Simulation summary

orthorhombic SrLaGe3 (#63) / DFT (r2SCAN) / spectral reflectance R(λ) at 450 nm: 44 % / spectral reflectance R(λ) at 550 nm: 39 % / spectral reflectance R(λ) at 633 nm: 47 % / spectral reflectance R(λ) at 650 nm: 50 %
orthorhombic Nb6Mo5Ru (#71) / DFT (r2SCAN) / calculated band-gap energy: 0.00 eV
triclinic CsWH2F8 (#2) / r2SCAN+U / distance to the convex hull: 29 meV atom⁻¹ / density: 3.92 g cm⁻³
triclinic Mg4MnN4 (#2) / DFT (r2SCAN) / Mn–N nearest-neighbor distance: 1.82 Å / Mg–N nearest-neighbor distance: 2.06 Å
KRh2Se4 (P2/m) / r2SCAN+rVV10 / bulk resistivity times mean free path along the axis where the product is largest: 94.8 ×10⁻¹⁶ Ω m²
monoclinic SrPd8P2 (#12) / DFT (r2SCAN) / mean atoms-in-molecules (AIM) charge on Sr: 1.43 e / mean atoms-in-molecules (AIM) charge on Pd: -0.18 e / mean atoms-in-molecules (AIM) charge on P: -0.01 e
tetragonal Ba4SrAu5 (#123) / DFT (r2SCAN) / Ba 5p orbital occupancy per atom: 6.0 / centroid of the occupied Ba 5p PDOS (EF = 0): -14.33 eV / Au 5d orbital occupancy per atom: 9.9 / centroid of the occupied Au 5d PDOS (EF = 0): -4.58 eV
tetragonal Zr2CuAg (#99) / DFT (r2SCAN) / average interband ε₂ between 800 and 2500 nm: 18
CaY3Ir (P21/m) / DFT (r2SCAN) / calculated band gap with SOC: 0.00 eV
La2RhSe (R-3m) / r2SCAN+rVV10 / La–Rh nearest-neighbor distance: 2.91 Å / La–Se nearest-neighbor distance: 3.13 Å
monoclinic Ba(IO3)2 (#15) / DFT (r2SCAN) / mh* (∥ c): 1.1 m_e / hole effective mass along a*: 7.8 m_e / hole effective mass along the b axis: 8.1 m_e
triclinic YAm3Ti4O12 (#1) / r2SCAN+U / Y 4d orbital occupancy per atom: 1.1 / centroid of the occupied Y 4d PDOS (EF = 0): -5.98 eV / Am 6d orbital occupancy per atom: 1.0 / centroid of the occupied Am 6d PDOS (EF = 0): -5.89 eV / Am 5f orbital occupancy per atom: 6.6 / centroid of the occupied Am 5f PDOS (EF = 0): -0.42 eV
tetragonal BaPd2InAl (#129) / DFT (r2SCAN) / In quadrupolar coupling constant CQ (absolute value): 14.8 MHz / frequency of the uppermost In NQR line: 2.47 MHz / principal EFG component Vzz at the Al site: -0.80 ×10²¹ V/m² / EFG asymmetry parameter η at the Al site: 0.00 / Al quadrupolar coupling constant CQ (absolute value): 2.83 MHz / frequency of the uppermost Al NQR line: 0.848 MHz
monoclinic KCoC4O4 (#15) / DFT (r2SCAN) / ΔEf: -0.88 eV per atom
Y3Co2In3 (Amm2) / DFT (r2SCAN) / density of states at the Fermi energy: 0.59 per eV per atom
rhombohedral Rb2HgHfI6 (#148) / r2SCAN+rVV10 / I 5p-band center vs. VBM (occupied states): -2.12 eV